Calculations on LuOCl [Pmmn, #59] with r²SCAN+D4 yield a density of 6.01 g/cc and an E_hull (compound itself excluded from the hull) of 63 meV per atom.
Calculations on Ba2La2Cu2ZnSiO10 [Cc] with r2SCAN yield a ΔHf of -2.55 eV/atom.